Calculated properties

## TiMoSi (Fmmm, No. 69), with the lattice vectors of ZrMoSi
PBEsol results
bulk resistivity at room temperature: 72.4 μΩ cm

## VNi₂Si₂ (I4/mmm, No. 139), with the lattice vectors of TaNi₂Si₂
HSE12s results
N(E) within ~0.2 eV of EF: 0.318 states/eV per atom
near-EF spin polarization: -4.56 %
highest spin moment of any atom: 1.976 μB

## BeZn₅Se₆ (P3m1, No. 156)
PET-MAD-S 1.6 (machine-learned potential) results
Voigt–Reuss–Hill shear modulus: 31.31 GPa
E_VRH: 80.43 GPa
elastic tensor component C11: 104.4 GPa
elastic tensor component C12: 44.05 GPa
elastic tensor component C13: 33.31 GPa
elastic tensor component C33: 130.8 GPa

## LaPdP (I4₁md, No. 109)
PBEsol results
formation energy per atom: -1.32 eV atom⁻¹